Simulation summary

Sn2ZrPtS4Se4, free-standing 2D crystal
functional: DFT (PBEsol)
remark: doubtful: the cell and its end members may not have kept one structure
mixing enthalpy ΔH_mix with respect to SnPtS2Se2 and SnZrS2Se2 in the same 2D structure: 34.49 meV per atom